Crystal; Space group; Case; Functional; Volume [Å³ per atom]
SrBaTi₂O₆; Amm2; -; revPBE; 13.2
hexagonal LaCl3; P63/m; -0.8% biaxial strain in the (0001) plane; DFT-PBE; 27.2